First-principles data

- La12ScAl3 (P4/mmm): DFT (r2SCAN) interband part of Im ε(ω) at a photon energy of 3 eV 8.6, interband part of Im ε(ω) at a photon energy of 5 eV 5.8
- BaCuP (P-6m2): DFT (r2SCAN) interband part of Im ε(ω) at a photon energy of 3 eV 7.9, interband part of Im ε(ω) at a photon energy of 5 eV 6.5